Simulation summary

When gaseous InH3(OMe2) (name: (dimethyl ether)trihydridoindium) is calculated with binary-encounter-Bethe (BEB) theory on G0W0 levels//ωB97X-D3(BJ) (remark: not checked against measurements), the total electron impact ionisation cross-section at 10 eV is 0.0247 Å², the total electron impact ionisation cross-section at 12 eV is 0.774 Å², the total electron impact ionisation cross-section at 15 eV is 2.16 Å², the total electron impact ionisation cross-section at 20 eV is 4.94 Å², the total electron impact ionisation cross-section at 30 eV is 9.09 Å² and the total electron impact ionisation cross-section at 50 eV is 12.6 Å².

We ran r2SCAN with semicore states on an O atom (bonded to 1 In, 2 Ga and 1 Zn at 1.88 to 2.40 Å) in amorphous mixed oxide of indium, gallium and zinc in the atomic proportions 1:4:1 (quenched sample no. 5, free of defects) (remark: such values missed their lab check; a learned potential made the glass) and found that its oxygen-17 quadrupolar coupling C_Q is -4.16 MHz.

When an O atom (bonded to 2 Ga and 1 Zn; 2.89 Å from the defect) at an O vacancy holding one H (charge -1; as H on metal; the missing O was bonded to 2 Ga and 1 Zn; nearest metals Ga at 1.8 Å, Ga at 1.8 Å, Zn at 2.4 Å, Zn at 3.0 Å and Zn at 3.3 Å) in a-GaZnO (Ga:Zn = 1:1) is calculated with r²SCAN (remark: not checked against measurements; a learned potential made the glass; metals trap two of the electrons; without the cell's charged background, about 0.2 eV higher per unit of positive charge; with the core hole its sign may differ), the initial-state contribution to the O 1s binding energy shift from the average over O atoms in the defect-free film is -0.34 eV and the initial-state O 1s core-level binding energy shift relative to the same atom in the defect-free structure is 0.11 eV.

When the reaction SiH2(g) → SiH2* (addition to dangling bonds; the Si atom bridges the two sites) at two neighbouring top atoms (bare C and bare C) on otherwise hydrogen-terminated diamond(111) (0.88 nm² surface cell) is calculated with ωB97M-V//r2SCAN+rVV10 (remark: r2SCAN+rVV10 missed its lab check on barriers; a lower path may exist; a spin crossing wasn't calculated; a structure isn't fully relaxed; its electronic state is in doubt), the saddle-point energy relative to the separated reactants is -2.61 eV.

When one NH3 molecule in As$_2$Se$_3$ with an amorphous structure (energetically preferred site in one glass model, centered 1.93 Å from the nearest atom of the unperturbed network, closest approach N–As at 2.05 Å, guest at rest) is calculated with r2SCAN+rVV10 (remark: a learned potential made the glass; bonds of the glass change), the guest harm. vib. freq. (highest, glass fixed) is 3410 1/cm, the 2nd highest harmonic vibrational wavenumber of the guest in the rigid glass is 3280 1/cm, the 3rd highest harmonic frequency of the guest (host atoms fixed) is 3190 1/cm, the 4th highest harmonic frequency of the guest (host atoms fixed) is 1570 1/cm, the 5th highest harmonic frequency of the guest (host atoms fixed) is 1560 1/cm and the 6th highest harmonic frequency of the guest (host atoms fixed) is 1270 1/cm.

We ran HSE on an N atom (bonded to 1 Si at 1.87 Å, 1 Al at 1.90 Å and 2 Ga at 1.96 to 1.98 Å; 0.0 Å from the defect's centre; 0.7 Å into the Al0.25Ga0.75N from the interface at the N face (000-1) of Al0.25Ga0.75N) at an N dangling bond (backed by two Ga and one Al) (charge -1; 0.7 Å into the Al0.25Ga0.75N from the interface at the N face (000-1) of Al0.25Ga0.75N) in a stack of Si3N4 on the polar faces of Al0.25Ga0.75N (remark: one small model of the interface; the defect has rebonded away from its first site) and found that its ground-state IAO charge of N is -0.94 e.

When an N vacancy near the interface of SiO$_2$ on Si$_3$N$_4$ (1.1 Å from interface 1 in a-SiO$_2$, coordinated by 3 Si) is calculated with r²SCAN (remark: one site in one model; the defect moves or rebonds away from this site; its rebonding leaves an atom further out short of a bond; not converged with the cell's size; the same calculation in HSE06 missed its lab check), the (+1/0) charge transition level above the VBM of amorphous Si$_3$N$_4$ is 1.28 eV and the (0/-1) charge transition level above the VBM of amorphous Si$_3$N$_4$ is 2.40 eV.

When a Zr atom (bonded to 4 O, and to 3 O of the surface) of intact adsorbed Zr(OMe)4 on hydroxylated α-Al2O3(0001), with 15.3 bridging OH per nm² (coverage 0.73 per nm²) is calculated with r2SCAN ΔSCF on r2SCAN+rVV10 geometries (remark: not checked against measurements; less sure for a transition metal in a compound), the core-level Zr 3d5/2 binding-energy shift (relative to Zr bonded to 4 O in gaseous Zr(OMe)4) is -1.41 eV, the initial-state part of the Zr 3d5/2 shift (relative to Zr bonded to 4 O in gaseous Zr(OMe)4) is -0.40 eV and the final-state (screening) part of the Zr 3d5/2 shift (relative to Zr bonded to 4 O in gaseous Zr(OMe)4) is -1.01 eV.

We ran rev-vdW-DF2 on the band of the antisymmetric Hf-O stretch of O bonded to two Hf and Mo (one mode per cell) at the reacting site before the step O-MoF5* + H2O → O-MoF4(OH)* + HF (earlier: MoF6 binds at O-H and loses F as HF) on hydroxylated monoclinic HfO2(-111), with 2.3 terminal OH and 2.3 bridging OH per nm² (1.3 nm² cell) (remark: other bonds also changed, which the equation doesn't show) and found that its average length of the bonds undergoing the stretching vibration is 2.168 angstrom.

When P on Y's site in rhombohedral YOF [R-3m] is calculated with r2SCAN with HSE06 band edges, the ZPL energy for hole capture by the -2 charge state is 4.96 eV, the structural relaxation energy after a defect of charge -2 captures a hole is 1.28 eV, the average phonon energy for hole capture in charge state -2 is 62 meV, the lower bound to the Huang-Rhys S factor for hole capture at a centre in charge state -2 is 20.5, the classical hole capture barrier from the configuration coordinate diagram (initial charge -2) is 2.66 eV and the emission FWHM at 300 K for hole capture in charge state -2 is 0.73 eV.

When the reaction Ir(C2H4)2(Cp)* → Ir(cyclo[CCHCHCHCH])(C2H4)2* + H* on Ir(111) precovered with 5.6 CO per nm² (surface cell area 1.61 nm²) is calculated with harmonic transition-state theory on rev-vdW-DF2 (remark: this method missed its lab check on clean surfaces' barriers; any barrier to entering the layer is left out; may be too fast, as any rise to the separated fragments isn't counted), the log10 of the reactive sticking probability at 300 °C, assuming no blocking by the layer is -0.1.

When wurtzite-type Al$_{0.75}$Sc$_{0.25}$N with magnesium substituted on 2.08% and zirconium on 2.08% of the cation sites (zero stress, single Al$_{34}$Sc$_{12}$ZrMgN$_{48}$ SQS, homogeneous polarization switching via the nonpolar h-BN-like phase) is calculated with r2SCAN+rVV10 (remark: this method missed its lab check; real films switch at far lower fields), the intrinsic coercive field for forward switching, from the steepest slope of the energy path is 16.1 MV/cm and the backward-switching intrinsic E$_c$, from the steepest gradient of the energy–polarization path is 15.1 MV/cm.